superlattice of alternating rutile TiO2 and GeO2 layers in the (110) orientation, 3 and 1 cation planes in turn, stress-free, space group Pmmm, the ideal rutile cell's axes a ≤ b, single domain at 0 K and fixed strain / DFT-PBEsol (remark: the same calculation in r2SCAN+rVV10 missed its lab check; undoped rutile TiO2 comes out much too soft) / out-of-plane ε_r between E = ±1 MV/cm: 56.3 / induced dipole moment per unit volume perpendicular to the layers at 1 MV/cm: 4.90 μC/cm² / energy stored per unit volume at 1 MV/cm along the layer normal: 2.45 J/cm³
gas-phase ion-pair formation e⁻ + ZnCl2(SMe2) → ZnCl2⁻ + Me2S⁺ + e⁻ / PBE0-D3(BJ)//ωB97X-D3(BJ) (remark: not checked against measurements) / thermochemical onset at 0 K: 8.11 eV
clean tungsten (110) surface, reaction [C5H4N]* + Hf(MeCp)2Me(OMe) → Me* + [C5H4N]Hf(MeCp)2(OMe)* (Hf(MeCp)2Me(OMe) = methoxo(methyl)bis(methylcyclopentadienyl)hafnium) at a full inhibitor layer of pyridine (bound by pyridine → C5H4N* + ½ H2; 4.7 per nm²), less one molecule per cell,, 1.48 nm² supercell, gas pressure 10 Pa / transition-state theory on rev-vdW-DF2//r2SCAN+rVV10 (remark: not checked against measurements; from a constrained structure, not a true saddle; the top may be a constrained point on the way into the layer; with estimated vibrations) / log10 of the rate constant from the adsorbed state in s⁻¹ at 250 °C: 0.8
clean NiSi(010) (Pnma setting, b the shortest axis), surface Ni atom (bonded to 5 Si, and to As of the adsorbate; 0.1 Å below the adsorbate-free surface's top heavy atom) beside reacted AsH3 (split into AsH (on Ni and Si) and 2 × H (on Si)), surface coverage 0.89 nm⁻² / r2SCAN on r2SCAN+rVV10 geometries (remark: the thin slab distorts; the surface is metastable, as it has a lower form; other products may be lower) / Bader effective charge of nickel in the ground state: -0.28 e / Ni Bader charge (core-hole state, incl. hole charge): 0.05 e
gaseous HfCp2, name: bis(cyclopentadienyl)hafnium / PBE0-D3(BJ)//ωB97X-D3(BJ) (remark: not checked against measurements; more diffuse functions might bind the anion more) / vertical detachment energy of the anion: 0.26 eV
titanium–hafnium neutral-atom pair in isolation, classical trajectories on the repulsive branch of the lowest potential curve found, Hf impinging on stationary Ti, laboratory impact energy / scalar-relativistic r2SCAN (remark: not checked against measurements) / nuclear contribution to the stopping cross section at 473 eV: 631 eV Å² / nuclear contribution to the stopping cross section at 1419 eV: 1210 eV Å² / nuclear contribution to the stopping cross section at 4729 eV: 2290 eV Å² / nuclear contribution to the stopping cross section at 14187 eV: 3680 eV Å²
Cl adatom on NH2/H-terminated AlN(10-10) (one NH2 per top Al, one H per top N), coverage of 1.08 nm⁻² / r2SCAN+rVV10 / adsorbate charge state from Bader charge analysis (net charge, electron gain negative): -0.79 e / E_vac(after adsorption) − E_vac(before adsorption): 0.88 eV / magnitude of the net Hirshfeld spin moment on the adsorbate: 0.00 μ_B
carbon–sodium neutral-atom pair in isolation, most stable electronic state found, E = 0 for the dissociated atoms / scalar-relativistic LDA (remark: not checked against measurements) / interatomic potential energy U(r) at r = 1.3 Å: 5.596 eV / interatomic potential energy U(r) at r = 1.4 Å: 3.363 eV / interatomic potential energy U(r) at r = 1.5 Å: 1.409 eV / interatomic potential energy U(r) at r = 1.6 Å: -0.011 eV / interatomic potential energy U(r) at r = 1.8 Å: -1.659 eV / interatomic potential energy U(r) at r = 2 Å: -2.323 eV
neon–sodium neutral-atom pair in isolation, lowest-energy electronic state found / scalar-relativistic r2SCAN / E_HOMO at R = 2.4 Å: -2.92 eV / E_HOMO at R = 2.6 Å: -2.96 eV / E_HOMO at R = 2.8 Å: -2.99 eV
polar o-phase of Hf0.5Zr0.5O2 (Pca2₁), polar-phase (111) in-plane lattice, ε_∥ = -1%, this phase in its lowest-energy epitaxial orientation, single quasirandom Hf16Zr16O64 supercell / DFT-PBEsol (remark: not checked against measurements) / relative energy (polar Pca2_1 film = 0): 0.0 meV per formula unit
adsorbate-free Co(0001), Cl atom (in Cl2MoO; bonded to Mo, and to Co of the surface) of the adsorbed product of the step MoO2Cl2 → MoOCl2* + O*, surface coverage 1.19 nm⁻² / r2SCAN+rVV10 (remark: the product may have lower forms) / bond length d(Cl-Mo): 2.35 Å / adsorbate–substrate bond distance d(Cl–Co): 2.37 Å / height along the surface normal, measured from the adsorbate-free slab's topmost heavy atom: 2.6 Å
dimerized (100) face of Si0.5Ge0.5 (2×1 reconstruction, every dimer atom singly H-terminated), reaction Ge-H* + Hf(NMe2)4 → Ge-Hf(NMe2)3* + HNMe2 (Hf(NMe2)4 = tetrakis(dimethylamido)hafnium), 1.22 nm² surface unit cell / rev-vdW-DF2//r2SCAN+rVV10 (remark: r2SCAN+rVV10 missed its lab check on barriers; one random arrangement of the alloy) / energy barrier with respect to the adsorbed state: 0.25 eV / energy of the transition state with respect to the separated reactants: -0.38 eV
clean molybdenum (110) surface, MoCl5 adsorbed, 1.12 nm² surface unit cell / optB88-vdW//r2SCAN+rVV10 (remark: not checked against measurements; a lower, reacted state exists; its electronic state is in doubt) / non-dissociative adsorption energy (negative if bound): -6.23 eV
Ru2Al3 in I4/mmm, 0.2 at.% excess Al / PBEsol + transition-state theory with r2SCAN vibrations (remark: the same calculation in r2SCAN missed its lab check on diffusion in compounds; uses lower magnetic states in which it wasn't relaxed; a lower path may exist) / Arrhenius activation energy of the c-axis mass-transport diffusion coefficient of Ru (not the tracer coefficient) at 300 °C: 3.66 eV / log10 of the mass-transport (non-tracer) diffusion coefficient of Ru along the c axis in cm²/s at 100 °C: -52.6 / log10 of the mass-transport (non-tracer) diffusion coefficient of Ru along the c axis in cm²/s at 300 °C: -35.3 / log10 of the mass-transport (non-tracer) diffusion coefficient of Ru along the c axis in cm²/s at 400 °C: -30.5
reaction Al(C2H5)(Cp)* → Al(C2H5)* + (Cp)* on Al-terminated θ-CuAl2(001) / RPBE//rev-vdW-DF2 (remark: a bond is so stretched that an adsorbate may be little more than its pieces; the saddle has no imaginary mode on a rigid slab; the top lies below the separated reactants or products) / energy barrier for the surface reaction from the adsorbed initial state: -0.01 eV
hydroxylated (-111) surface of monoclinic HfO2 with 2.3 terminal and 2.3 bridging OH groups per nm², O atom (in C3H5O2; bonded to C, and to Hf of the surface; one of 2 alike) of reacted EtCOOH (split into C3H5O2 (on Hf) and H (on O)), surface coverage 0.76 nm⁻² / PBEsol ΔSCF on r2SCAN+rVV10 geometries (remark: not checked against measurements; other products may be lower) / core-level O 1s binding-energy shift (relative to O bonded to C in gaseous EtCOOH): -0.99 eV
interstitial O in amorphous InGaZnO4 (cooling rate of 3 × 10¹² K/s), at a site where it rests at charge 0 as a peroxide ion, with O bonded to Zn at 2.08 Å, Ga at 2.20 Å, Zn at 2.21 Å, and O bonded to Ga at 1.93 Å, In at 2.20 Å / DD-PBE0 (remark: a learned potential made the glass; not checked against measurements, and a related check on crystals missed; a single hole may be bound too weakly; one site in one model) / effective electron correlation energy (U): 0.06 eV
α-quartz SiO2(0001) with 9.7 geminal silanols per nm², etch step (*O)2SiF2 + CHF3(g) → (*O)SiF3 + *OCHF2 (CHF3 breaking the Si-O back bond), 1.44 nm² cell / r2SCAN+rVV10 / Si-F distance at the transition state (a bond that the reaction forms): 1.72 Å / O-C distance at the transition state (a bond that the reaction forms): 2.21 Å / fluorine–carbon separation in the transition state for the bond that breaks: 2.67 Å / silicon–oxygen separation in the transition state for the bond that breaks: 1.72 Å
amorphous In-Ga-Zn-O (In:Ga:Zn = 1:2:1), O atom (of a hydroxyl; neighbours In at 2.12 Å (which has 6 O), In at 2.31 Å (6 O); H at 0.967 Å; 0.97 Å from the defect) at interstitial H (charge +1; as a hydroxyl; nearest metals In at 2.7 Å, Ga at 2.9 Å, In at 2.9 Å, Ga at 3.2 Å and Ga at 3.3 Å), 1 eV smearing, energy calibration from the experimental ZnO peak position / r2SCAN with half a core hole (remark: such values missed their lab check; a learned potential made the glass; includes a lasting rearrangement of the glass) / rising-edge energy at 0.25 Mb in the O K-edge absorption spectrum: 533.15 eV / intensity-weighted mean energy of the O K-edge absorption (528–548 eV): 539.66 eV / energy of the 1st of 5 peaks in the oxygen K-edge X-ray absorption spectrum: 534.6 eV / O K-edge NEXAFS peak energy (2nd peak out of 5): 536.6 eV / O K-edge absorption peak energy (3rd of 5 peaks): 537.9 eV / O K-edge NEXAFS peak position (4th of 5): 541.0 eV
loss of OH from gas-phase La(OH)2⁺ to form La(OH)⁺ / ωB97M-V//ωB97X-D3(BJ) (remark: not checked against measurements) / dissociation energy (T = 0 K): 5.60 eV
0.25 ML O(hcp)/Ru(0001)-(2×2), C atom (bonded to H, 2 C and Ru, and to Ru of the surface) of intact adsorbed (benzene)(1,3-cyclohexadiene)ruthenium, surface coverage 0.99 nm⁻² / r2SCAN on r2SCAN+rVV10 geometries / Bader effective charge of carbon in the ground state: -0.23 e / C Bader charge (core-hole state, incl. hole charge): -1.20 e / gain in QTAIM electron population of the adsorbate due to the core hole (exaggerates the charge transfer): 0.51
ZB indium phosphide, diffusion of interstitial H, path: the lowest for long-range travel, charge +1 / hybrid DFT (HSE06) (remark: the same calculation in r2SCAN missed its lab check) / activation volume for migration (positive when the barrier increases with pressure): -9.5 Å^3 / strain derivative of the migration barrier for biaxial strain in the (001) plane (tensile positive), minimum over orientations: 15 meV/% / maximum ∂E_m/∂ε_biax over orientations, (001) plane, tensile strain positive: 86 meV/% / minimum strain derivative of the migration barrier over orientations, uniaxial stress along [110] (tensile strain positive): 5 meV/% / maximum strain derivative of the migration barrier over orientations, uniaxial stress along [110] (tensile strain positive): 80 meV/%
gaseous EtCHO, name: propanal / r2SCAN-D4//ωB97X-D3(BJ) / adiabatic ionization energy (AIE): 9.58 eV
amorphous In-Ga-Zn-O (In:Ga:Zn = 2:3:1), O atom (bonded to 4 In at 2.10 to 2.31 Å), undefected host, quenched structure no. 2 / DFT (r2SCAN) (remark: such values missed their lab check; a learned potential made the glass; the sign means little, as η is near 1) / ¹⁷O C_Q: -2.39 MHz / quadrupolar asymmetry: 0.94
Pd(110) surface carrying 2.3 adsorbed chlorine atoms per nm², with no termination before adsorption, removal of one surface atom as PdCl2(g), surface unit cell of 0.86 nm² / RPBE//r2SCAN+rVV10 (remark: not checked against measurements; an upper bound; its electronic state is in doubt; r2SCAN+rVV10's magnetism here may be an artefact) / E_removal (easiest site found, any ligands from the surface): 3.48 eV
amorphous indium zinc oxide (In:Zn = 5:1 in atomic ratio) with interstitial hydrogen, 174-atom supercell, sample 4 / hybrid DFT (HSE06) (remark: a learned potential made the glass; the activation energy is too high, to judge by measurements) / E_m (long-range, from the deepest site), q = +1: 1.51 eV
gas-phase reaction AlCl(OiPr)2 → AlCl(OiPr) + OiPr / a collision-limit estimate on CCSD(T)//PBE0-D3(BJ) (remark: not checked against measurements) / log10 k_∞ (s⁻¹), upper bound, 200 °C: -33.6 / log10 k_∞ (s⁻¹), upper bound, 300 °C: -24.2 / log10 k_∞ (s⁻¹), upper bound, 400 °C: -17.6
scandium trialuminide in Pm-3m, Mg on the Sc site (Mg_Sc) / LAK + defect scattering theory (remark: not checked against measurements) / residual resistivity increase per at.% of defects, dilute limit: 7.05 μΩ cm per at.%
CrB-type niobium monoboride / DFT-PBEsol (remark: not checked against measurements) / ρλ along the a axis at constant λ: 18.5 ×10⁻¹⁶ Ω m² / ρλ along the b axis at constant λ: 12.6 ×10⁻¹⁶ Ω m² / product of bulk resistivity and electron mean free path for current along c, with constant mean free path: 12.3 ×10⁻¹⁶ Ω m² / direction-averaged ρ₀λ product (constant mean free path approximation): 14.0 ×10⁻¹⁶ Ω m²
amorphous In-Ga-Zn oxide (In:Ga:Zn = 4:1:1), O atom (of a hydroxyl; neighbours In at 2.07 Å (which has 5 O), In at 2.16 Å (6 O); H at 0.999 Å; 1.0 Å from the defect) at interstitial H (charge +1; as a hydroxyl; nearest metals In at 2.7 Å, In at 2.8 Å, In at 2.9 Å, In at 3.0 Å and In at 3.1 Å) / HSE06 ΔSCF on r2SCAN geometries (remark: a learned potential made the glass; includes a lasting rearrangement of the glass; without the cell's charged background, about 0.2 eV higher per unit of positive charge) / O 1s XPS binding energy shift vs. the mean over O atoms in the defect-free film: 1.42 eV
zirconium dioxide in P42/nmc, B on the O site (B_O) / r2SCAN with HSE06 band edges (remark: an unsure finite-size correction; the host's gap may be too narrow) / trap level E_t − E_v (3-/5+): 4.42 eV / trap depth E_c − E_t (3-/5+): 1.29 eV
ruthenium–tungsten neutral-atom pair in isolation, most stable electronic state found, E = 0 for the dissociated atoms / scalar-relativistic LDA (remark: not checked against measurements) / interatomic potential energy U(r) at r = 0.35 Å: 10784.9 eV / interatomic potential energy U(r) at r = 0.4 Å: 7374.1 eV / interatomic potential energy U(r) at r = 0.45 Å: 5125.8 eV / interatomic potential energy U(r) at r = 0.5 Å: 3603.7 eV / interatomic potential energy U(r) at r = 0.6 Å: 1916.5 eV / interatomic potential energy U(r) at r = 0.7 Å: 1088.6 eV